ScZnAgS3 [R3m] / r2SCAN / ρ 4.11 g/cc / E_hull (compound itself excluded from the hull) 12 meV/atom / cohesive energy of the solid 4.14 eV atom⁻¹
GeSb4Te4 [P-3m1] / r2SCAN+rVV10 / ρ 6.40 g/cc / E_hull (compound itself excluded from the hull) 23 meV/atom / cohesive energy of the solid 2.88 eV atom⁻¹ / total DOS at the Fermi energy 0.03 per eV per atom [experimental value: GeSb4Te4 (trigonal): density = 6.507 g/cm³ (calculated from X-ray cell)]
Suzuki-type Li6MgBr8 [Fm-3m] / r2SCAN / ρ 3.54 g/cc / E_hull (compound itself excluded from the hull) 4 meV/atom / cohesive energy of the solid 3.19 eV atom⁻¹
TiNb2 [P-3m1] / r2SCAN / ρ 7.28 g/cc / E_hull (compound itself excluded from the hull) 30 meV/atom / cohesive energy of the solid 5.82 eV atom⁻¹ / total DOS at the Fermi energy 1.35 per eV per atom
BiLi3H [Immm] / optB86b-vdW / ρ 4.43 g/cc / total DOS at the Fermi energy 0.126 per eV per atom
LaLi2As2 [P-3m1] / r2SCAN / ρ 4.32 g/cc / E_hull (compound itself excluded from the hull) 149 meV/atom / cohesive energy of the solid 3.61 eV atom⁻¹ / total DOS at the Fermi energy 0.76 per eV per atom
NiAs-type VP [P63/mmc], no spin / r2SCAN / ρ 5.12 g/cc / cohesive energy of the solid 4.92 eV atom⁻¹ / total DOS at the Fermi energy 0.606 per eV per atom [experimental value: VP (hexagonal, P63/mmc): density = 4.7 g/cm³]
CdMnCaP2 [P21/m] / r2SCAN+rVV10 / ρ 4.33 g/cc / E_hull (compound itself excluded from the hull) 6 meV/atom / cohesive energy of the solid 3.66 eV atom⁻¹
Cs2HgPdBr6 [I4/mmm] / rev-vdW-DF2 / ρ 5.20 g/cc
Rh2TmP2 [P-3m1] / r2SCAN / ρ 8.70 g/cc / E_hull (compound itself excluded from the hull) 30 meV/atom / total DOS at the Fermi energy 0.46 per eV per atom
CaPO3F [P21/m] / r2SCAN / ρ 2.91 g/cc / cohesive energy of the solid 5.53 eV atom⁻¹
RhSeCl [P63mc] / r2SCAN+rVV10 / ρ 5.78 g/cc / E_hull (compound itself excluded from the hull) -52 meV/atom / cohesive energy of the solid 4.04 eV atom⁻¹
MoMgO4 [Cmcm] / LDA / ρ 4.07 g/cc
Ba2Rb2PI3 [R-3m] / r2SCAN+rVV10 / ρ 4.10 g/cc / E_hull (compound itself excluded from the hull) 12 meV/atom / cohesive energy of the solid 3.45 eV atom⁻¹
WTiO4 [C2/m] / PBEsol / ρ 7.71 g/cc / total DOS at the Fermi energy 0.39 per eV per atom
TaLi2NaS4 [I-42m] / r2SCAN / ρ 3.08 g/cc / E_hull (compound itself excluded from the hull) 23 meV/atom / cohesive energy of the solid 4.35 eV atom⁻¹